First-principles data

[DFT-r2SCAN] orthorhombic CaPtPb2O6 (space group Cmmm), at a pressure of 5 GPa: lowest zone-center optical phonon frequency (negative if imaginary) = 73.74 cm⁻¹
[SevenNet-0 (machine-learned potential)] rhombohedral AgNaSn2Cl6 (space group R3): lowest zone-center optical phonon frequency (negative if imaginary) = 28.66 cm⁻¹